compound	space group	functional	formation energy [eV/atom]
orthorhombic CaO5RbRe	Cmcm	DFT-r2SCAN	-2.33